Computed values

According to hybrid DFT (HSE06), BiOSbSr4 (I4mm, No. 107) has an elastic constant C13 of 20.77 GPa, an elastic constant C33 of 58.60 GPa, an elastic constant C44 of 24.89 GPa, a Poisson's ratio (Hill average) of 0.215, a longitudinal speed of sound in a polycrystal of 3.776 km/s and a transverse speed of sound in a polycrystal of 2.275 km/s.

According to DFT (PBEsol), HfPt2Cu intermetallic (P4/mmm, No. 123) has an elastic constant C13 of 171.2 GPa, an elastic constant C33 of 328.2 GPa, an elastic constant C44 of 52.76 GPa, a Drude plasma energy (mean over directions) of 4.239 eV, a Drude plasma energy (in the basal plane) of 3.208 eV and a Drude plasma energy (along c) of 5.772 eV.